A C atom (bonded to 3 C and Ru; one of 2 alike) of intact adsorbed Ru(EtCp)2 on amorphous HfO2 with 6.7 F per nm² (coverage 0.84 per nm²) was studied in HSE06 ΔSCF on r2SCAN+rVV10 geometries (remark: not checked against measurements; one small patch, and a learned potential made the glass; the surface is metastable, as it has a lower form), where its core-level C 1s binding-energy shift (relative to C bonded to 3 C and Ru in gaseous Ru(EtCp)2) equals 0.26 eV.
A C atom (in C2H5Zn; bonded to 3 H and C) of the adsorbed product of the step ZnEt2 → ZnEt* + Et* on W(110) surface with a 1/2 ML (2×1) oxygen overlayer in threefold sites (surface coverage 0.88 nm⁻²) was studied in RPBE ΔSCF on r2SCAN+rVV10 geometries (remark: not checked against measurements; the product may have lower forms), where its core-level C 1s binding-energy shift (relative to C bonded to 3 H and C in gaseous ZnEt2, after adding the adsorbate-free surface's work function) equals -1.08 eV.
A C atom (in C6H18N3Ti; bonded to 3 H and N; one of 6 alike) of the adsorbed product of the step Ti(NMe2)4 → Ti(NMe2)3* + NMe2* on InP(110) (clean surface) (surface coverage 0.68 nm⁻²) was studied in PBEsol ΔSCF on r2SCAN+rVV10 geometries (remark: not checked against measurements; the product may have lower forms), where its core-level C 1s binding-energy shift (relative to C bonded to 3 H and N in gaseous Ti(NMe2)4, a mean over 8 such atoms) equals -0.16 eV.
The Be<sub>C</sub>-Be<sub>C</sub> complex in cubic diamond (carbon) (charge -2, atom: C with 3 C at 1.51 to 1.53 Å and 1 Be at 1.60 Å, 1.6 Å from the defect) was studied in HSE06 ΔSCF on r2SCAN geometries (remark: such values missed their lab check; one k-point can split like atoms by about 0.3 eV), where its core-level C 1s binding-energy shift (relative to the perfect crystal) equals -3.75 eV.
Within PBEsol ΔSCF on r2SCAN+rVV10 geometries, a C atom (in C12H30N3Ti; bonded to 2 H, N and C; one of 6 alike) of the adsorbed product of the step O-H* + Ti(NEt2)4 → O-Ti(NEt2)3* + HNEt2 on hydroxylated anatase TiO2(001), with 4.7 terminal OH per nm² (coverage 0.78 per nm²) (remark: not checked against measurements; the real surface's full reconstruction is left out; the product may have lower forms) is found to have a core-level C 1s binding-energy shift (relative to C bonded to 2 H, N and C in gaseous Ti(NEt2)4) of -0.04 eV.
A C atom (in C5H5F3O2; bonded to H and 2 C) of reacted trifluoroacetylacetone (enol) (turned into C6H8F3O2 (with CH3 from the slab, on Si)) on (101)-oriented α-cristobalite SiO<sub>2</sub> with surface concentrations of 2.4 × 10¹⁴ OSi(CH3)3/cm² and 2.4 × 10¹⁴ OH/cm² (surface coverage 0.61 nm⁻²) was studied in r2SCAN ΔSCF on r2SCAN+rVV10 geometries (remark: not checked against measurements; one of several forms of this termination; other products may be lower), where its core-level C 1s binding-energy shift (relative to C bonded to H and 2 C in gaseous Htfac) equals -1.95 eV, its initial-state part of the C 1s shift (relative to C bonded to H and 2 C in gaseous Htfac) equals -1.11 eV and its final-state (screening) part of the C 1s shift (relative to C bonded to H and 2 C in gaseous Htfac) equals -0.84 eV.
Within HSE06 ΔSCF on r2SCAN+rVV10 geometries, a C atom (in C9H24HfN3; bonded to 3 H and N; one of 3 alike) of the adsorbed product of the step O-H* + Hf(NEtMe)4 → O-Hf(NEtMe)3* + HNEtMe on ZrO<sub>2</sub>(-111) (monoclinic, hydroxylated, 2.3 terminal OH + 2.3 bridging OH + 2.3 H<sub>2</sub>O per nm²) (surface coverage 0.75 nm⁻²) (remark: not checked against measurements; the product may have lower forms) is found to have a core-level C 1s binding-energy shift (relative to C bonded to 3 H and N in gaseous Hf(NEtMe)4, a mean over 4 such atoms) of -0.72 eV.
Within r2SCAN ΔSCF on r2SCAN+rVV10 geometries, a C atom (bonded to 3 H and C; one of 2 alike) of intact adsorbed AlMe2(OiPr) on dimerized Si(100) (2×1) fully covered by NH<sub>2</sub>/H pairs, one per dimer, with the NH<sub>2</sub> groups in line along one side of the row (surface coverage 0.85 nm⁻²) (remark: not checked against measurements) is found to have a core-level C 1s binding-energy shift (relative to C bonded to 3 H and C in gaseous AlMe2(OiPr)) of -1.51 eV, an initial-state part of the C 1s shift (relative to C bonded to 3 H and C in gaseous AlMe2(OiPr)) of -0.39 eV and a final-state (screening) part of the C 1s shift (relative to C bonded to 3 H and C in gaseous AlMe2(OiPr)) of -1.12 eV.
A C atom (bonded to 3 H and N; C-N 1.49 Å; one of 2 alike) of intact adsorbed Ta(NMe2)5 on bare α-Al2O3(0001) (coverage 0.73 per nm²) was studied in PBEsol ΔSCF on r2SCAN+rVV10 geometries (remark: not checked against measurements; partly dissociated, with a bond stretched by over 18%; at best metastable, as a reacted form is lower), where its core-level C 1s binding-energy shift (relative to C bonded to 3 H and N in gaseous Ta(NMe2)5) equals -0.30 eV.
A C atom (in C2H6Al; bonded to 3 H and Al; one of 2 alike) of the adsorbed product of the step O-H* + AlMe3 → O-AlMe2* + CH4 on hydroxylated rutile SnO2(110), with 4.7 terminal OH and 4.7 bridging OH per nm² (coverage 0.78 per nm²) was studied in PBEsol ΔSCF on r2SCAN+rVV10 geometries (remark: not checked against measurements; the product may have lower forms), where its core-level C 1s binding-energy shift (relative to C bonded to 3 H and Al in gaseous AlMe3) equals -1.45 eV.
The Si<sub>C</sub>-F<sub>i</sub> complex in 4H-carborundum (4H polytype, charge +3, on the C site with 4 Si at 1.89 Å, atom: C with 5 Si at 1.89 to 2.06 Å, 4.4 Å from the defect) was studied in r2SCAN ΔSCF (remark: such values missed their lab check), where its core-level C 1s binding-energy shift (relative to the same site in the perfect crystal) equals 2.12 eV, its core-level C 1s binding-energy shift (relative to the mean over C's sites in the perfect crystal) equals 2.14 eV, its initial-state part of the C 1s shift (relative to the same site in the perfect crystal) equals 2.30 eV and its final-state (screening) part of the C 1s shift (relative to the same site in the perfect crystal) equals -0.18 eV.
Within HSE06 ΔSCF on r2SCAN+rVV10 geometries, a C atom (in C2H5; bonded to 2 H and C, and to Al of the surface) of reacted GaEt3 (split into C4H10Ga (on Al and N) and C2H5 (on Al)) on AlN(10-10) (clean surface) (surface coverage 1.08 nm⁻²) (remark: not checked against measurements; other products may be lower) is found to have a core-level C 1s binding-energy shift (relative to C bonded to 2 H, C and Ga in gaseous GaEt3) of -1.81 eV.
Within PBEsol ΔSCF on r2SCAN+rVV10 geometries, a C atom (bonded to H and 2 C, and to Ga of the surface) of intact adsorbed Pt(MeCp)Me3 on GaAs(110) (clean surface) (surface coverage 0.74 nm⁻²) (remark: not checked against measurements; partly dissociated, with a bond stretched by over 18%) is found to have a core-level C 1s binding-energy shift (relative to C bonded to H, 2 C and Pt in gaseous Pt(MeCp)Me3, 1.41, 1.43 and 2.33 Å from its heavy neighbours) of -1.28 eV.
Within r2SCAN ΔSCF on r2SCAN+rVV10 geometries, a C atom (in C13H17HfO; bonded to 3 H and C; 3.1 Å above the adsorbate-free surface's top heavy atom) of reacted Hf(MeCp)2Me(OMe) (split into C13H17HfO (on O) and CH3 (on Ru)) on Ru(0001), with a quarter layer of O in hcp hollows (2×2) (coverage 0.57 per nm²) (remark: not checked against measurements; other products may be lower) is found to have a core-level C 1s binding-energy shift (relative to C bonded to 3 H and C in gaseous Hf(MeCp)2Me(OMe), after adding the adsorbate-free surface's work function) of -0.30 eV, an initial-state part of the C 1s shift (relative to C bonded to 3 H and C in gaseous Hf(MeCp)2Me(OMe), after adding the adsorbate-free surface's work function) of 1.05 eV and a final-state (screening) part of the C 1s shift (relative to C bonded to 3 H and C in gaseous Hf(MeCp)2Me(OMe), after adding the adsorbate-free surface's work function) of -1.35 eV.
A C atom (bonded to 1 C at 1.57 Å and 3 Si at 1.91 to 1.96 Å; 1.7 Å from the defect's centre; 5.2 Å into the 4H-SiC from the interface) at a Si vacancy (charge +1; spin moment 1 μB; 5.3 Å into the 4H-SiC from the interface) in a stack of SiO<sub>2</sub>/4H-SiC(11-20) stack was studied in PBEsol ΔSCF on HSE06 geometries (remark: atoms' shifts narrowly missed their lab check; one small model of the interface; the mean of any spin-split line; atoms move off their sites), where its core-level C 1s binding-energy shift (relative to the same atom without the defect) equals 1.04 eV.
A C atom (in C5H4; bonded to 2 C, and to 2 Mo of the surface) of the adsorbed product of the step C5H5* → C5H4* + H* (earlier: Cp is adsorbed alone) on bare Mo(110) (coverage 0.89 per nm²) was studied in RPBE ΔSCF on r2SCAN+rVV10 geometries (remark: not checked against measurements; the product may have lower forms), where its core-level C 1s binding-energy shift (relative to C bonded to H and 2 C in gaseous CpH, C-C 1.35 to 1.46 Å, after adding the adsorbate-free surface's work function) equals -1.90 eV.